Calculated properties

MS0 run on ScPt2In, (110) surface slab, about 9 Å thick, with magnesium in place of the outermost indium (remark: doubtful) finished: density of states within about 0.2 eV of the Fermi level = 0.521 states/eV per atom
PET-OMat-S (machine-learned potential) run on Pb2CdTe3 (space group No. 71) finished: bulk modulus = 39 GPa
DFT-HSE06 run on La3PAs2 (space group No. 71) (remark: doubtful: the gap is so narrow that the bands may be crossed or inverted) finished: calculated smallest direct gap = 0.527 eV
AM05 run on MgZn2Al2 (space group No. 139) finished: density of states within about 0.4 eV of the Fermi level = 0.318 states/eV per atom
vdW-DF2 run on Y5LuRu4Ni2 (space group No. 139) (remark: doubtful: it includes the strain energy of another functional's geometry) finished: energy of mixing from Y3Ru2Ni and Lu3Ru2Ni in the P4/mmm structure = 1.271 meV/atom
DFT-PBEsol run on BeCd3SeTe3 (space group Cm) finished: mean electron effective mass = 0.11 electron masses
DFT-HSE06 run on InGaBP3 (space group Cm), neutral H interstitial, 36-atom cell finished: calculated widest gap near the Fermi level = 0.619 eV, calculated gap between filled and empty levels = 0.619 eV, net spin moment of the cell = 1 μB, largest spin moment on one atom = 0.332 μB
HSE12+SOC run on W3MoCr2 (space group P4/mmm) finished: density of states within about 0.2 eV of the Fermi level = 0.204 states/eV per atom
vdW-DF run on Hf4TaSe10 (space group No. 12) finished: density of states within about 0.4 eV of the Fermi level = 0.284 states/eV per atom
N12-SX run on Mg3YZn3 (space group No. 176), (0001) facet, slab thickness = 9.1 Å (remark: doubtful: it includes the strain energy of another functional's geometry) finished: surface energy = 1.10 J/m²
DFT-r2SCAN run on TiVRhGa (space group No. 216), (110) facet, slab thickness = 8.6 Å finished: work function = 4.42 eV
SCAN run on Mg8Bi (space group I4/mmm), neutral Mg vacancy (next to 2 Bi and 10 Mg), 72-atom cell, Mg-rich (remark: doubtful: it includes the strain energy of another functional's geometry) finished: formation energy = 0.65 eV
DFT-PBEsol run on PtAu3, (110) surface slab, slab thickness ca. 8 Å, Miller indices {100} in the underlying cubic lattice, Cu substitution at the outermost Au positions finished: density of states within about 0.2 eV of the Fermi level = 0.488 states/eV per atom
DFT-PBEsol run on V6Mo5In (space group No. 71) finished: transverse speed of sound in a polycrystal = 2.905 km/s, elastic Debye temperature = 399.8 K
DFT-r2SCAN run on SrCa2Ir (space group No. 63), neutral Ir vacancy, 24-atom host supercell finished: mean outward shift of the defect site's first shell of neighbours = 0.111 Å, largest shift of a host atom = 0.167 Å
vdW-DF2 run on HfTiMnRh (space group No. 99), (110) facet, slab thickness = 10.9 Å finished: calculated band gap = 0.00 eV
DFT-r2SCAN run on A15 Cr3Ir finished: density of states within about 0.4 eV of the Fermi level = 1.315 states/eV per atom
HLE16 run on In4GaPAs4 (space group No. 8), (010) facet, slab thickness = 6.3 Å finished: ionization potential = 6.23 eV
SevenNet-0 (machine-learned potential) run on SrPd2In (space group P63/mmc), neutral Sr vacancy, 32-atom cell, from the pure elements finished: formation energy = 2.77 eV
DFT-r2SCAN run on Ni2AgIn (space group No. 164), Ge substitutional on In (6-fold site), 1/9 substitution finished: substitution energy = -0.39 eV
rVV10 run on PVS4 (space group No. 2) finished: lattice constant a = 3.313 Å, lattice constant b = 6.015 Å, lattice constant c = 6.544 Å
DFT-r2SCAN run on Mg3Sc4Ru (space group No. 123), (110) facet, slab thickness = 9.1 Å finished: work function = 3.54 eV
DFT-PBEsol run on Zr2Ti3NbN6 (space group Pm), neutral Zr-on-Ti antisite (site 3 of 3), 24-atom cell, from the pure elements finished: formation energy = 0.23 eV
DFT-HSE06 run on V3WRh8 (space group C2/m) finished: density of states within about 0.4 eV of the Fermi level = 0.728 states/eV per atom